Calculated properties

Pb3O4 [Pbam]
functional: r2SCAN
average Pb vibrational frequency ωav: 98 1/cm
average O vibrational frequency ωav: 349 1/cm